DFT results

loss of one F atom from adsorbed Al(CH$_3$)$_2$F to the surface, forming Al(CH$_3$)$_2$* and F*, on Al-terminated Ni$_2$Al$_3$(10$\bar{1}$1) | RPBE//rev-vdW-DF2 | activation energy (E$_a$) relative to the adsorbed reactant state 0.49 eV | transition-state energy relative to the gas-phase reactant -0.62 eV
reaction Ru(acac)3* → Ru(CH$_3$C(O)CHC(CH$_2$)O)(acac)2* + H* on Ru(10$\bar{1}$5) precovered with 10.6 B per nm², 1.69 nm² cell, acac: acetylacetonate | optB88-vdW//rev-vdW-DF2 (remark: the same calculation in rev-vdW-DF2 missed its lab check on clean surfaces' barriers; the surface itself rearranges; the program warned about an electronic state; the search may have missed a lower arrangement of the layer) | activation energy (E$_a$) relative to the adsorbed reactant state 0.48 eV
reaction AlH3(N(CH3)3)* → AlH2(N(CH3)3)* + H* on Rh(111) precovered with 1.3 hfac per nm², 1.57 nm² cell, hfac: hexafluoroacetylacetonate | optB88-vdW//rev-vdW-DF2 (remark: the same calculation in rev-vdW-DF2 missed its lab check on clean surfaces' barriers; it may split as it lands) | activation energy (E$_a$) relative to the adsorbed reactant state 0.06 eV
elementary step AlCl₃* → AlCl₂* + Cl* on IrAl(110) (Al/Ir termination, PF₃ precoverage 2.9 nm⁻²), 1.02 nm² surface supercell | optB88-vdW//rev-vdW-DF2 (remark: the same calculation in rev-vdW-DF2 missed its lab check on clean surfaces' barriers) | activation energy (E$_a$) relative to the adsorbed reactant state 0.38 eV | transition-state energy relative to the gas-phase reactant -1.78 eV
SiHN(CH$_3$)$_2$* dissociation to N(CH$_3$)$_2$* and SiH* on the mixed Ni/Si termination of NiSi(010) (b < a < c setting) | r2SCAN+rVV10//rev-vdW-DF2 (remark: the same calculation in rev-vdW-DF2 missed its lab check) | activation energy (E$_a$) relative to the adsorbed reactant state 0.35 eV
dissociation of adsorbed SiHF$_2$ into adsorbed SiF$_2$ and H on Ir(100) | optB88-vdW//rev-vdW-DF2 (remark: the same calculation in rev-vdW-DF2 missed its lab check; the saddle is mainly another motion than the bond's breaking) | activation energy (E$_a$) relative to the adsorbed reactant state 0.02 eV
elementary step AlCl₃I* → AlCl₂I* + Cl* on the Al/Cu-terminated η2-CuAl(001) surface, with cell axes ordered b < c < a | rev-vdW-DF2 (remark: this method missed its lab check) | activation energy (E$_a$) relative to the adsorbed reactant state 0.00 eV
dissociation step *SiI$_3$CH$_2$CHCH$_2$ → *CH$_2$CHCH$_2$ + *SiI$_3$ on the (110) facet of CoSi$_2$ terminated by both Co and Si | rev-vdW-DF2 (remark: this method missed its lab check) | activation energy (E$_a$) relative to the adsorbed reactant state 1.18 eV | transition-state energy relative to the gas-phase reactant -0.57 eV
N(CH$_3$)$_2$ ligand loss, Al(N(CH$_3$)$_2$)3* → Al(N(CH$_3$)$_2$)2* + N(CH$_3$)$_2$*, on the Al-terminated RuAl(100) surface carrying 22.3 preadsorbed Ru atoms per nm², lateral cell area: 1.61 nm² | rev-vdW-DF2 (remark: this method missed its lab check on clean surfaces' barriers; the program warned about an electronic state; the search may have missed a lower arrangement of the layer) | activation energy (E$_a$) relative to the adsorbed reactant state 0.71 eV | transition-state energy relative to the gas-phase reactant -3.82 eV | transition-state energy relative to that on the clean surface, both referenced to the gas phase -1.66 eV
the reaction Ni(NO)* → Ni* + NO* on Al-terminated NiAl(100) | rev-vdW-DF2 (remark: this method missed its lab check) | activation energy (E$_a$) relative to the adsorbed reactant state 0.92 eV
bond scission HCHO* → HCO* + H* on Mo(110) bearing 1.1 coadsorbed toluene per nm², lateral cell area: 1.75 nm² | rev-vdW-DF2 (remark: this method missed its lab check on clean surfaces' barriers) | activation energy (E$_a$) relative to the adsorbed reactant state 0.39 eV | reverse activation barrier from the separately adsorbed products 0.87 eV
the reaction HfH(cyclo[CCHCHCHCH])CpCl* → HfH(cyclo[CCHCHCHCH])Cl* + (Cp)* on Hf/N-terminated HfN(100) | rev-vdW-DF2 (remark: this method missed its lab check; the barrier may be far too high, as the path may not begin at the reactant's lowest pose; the saddle is mainly another motion than the bond's breaking) | activation energy (E$_a$) relative to the adsorbed reactant state 0.84 eV
reaction Ti(N(CH3)2)3(Cp)* → Ti(cyclo[CCHCHCHCH])(N(CH3)2)3* + H* on Si-terminated C54-TiSi2(111) | rev-vdW-DF2 (remark: this method missed its lab check) | activation energy (E$_a$) relative to the adsorbed reactant state 1.04 eV | transition-state energy relative to the gas-phase reactant -0.19 eV
BH$_2$OC(CH$_3$)(CHC(CH$_3$)(O))* → acac* + BH$_2$* on Co(0001), acac: acetylacetonate | optB88-vdW//rev-vdW-DF2 (remark: the same calculation in rev-vdW-DF2 missed its lab check; a lower, chelated state may have been missed) | activation energy (E$_a$) relative to the adsorbed reactant state 0.80 eV
conversion of adsorbed cyclopentadiene to surface-bound cyclopentadienyl and atomic hydrogen on the Si/Ti-terminated (0001) face of Ti$_5$Si$_3$ | rev-vdW-DF2 (remark: this method missed its lab check; the program warned about an electronic state) | activation energy (E$_a$) relative to the adsorbed reactant state 0.50 eV | transition-state energy relative to the gas-phase reactant -1.76 eV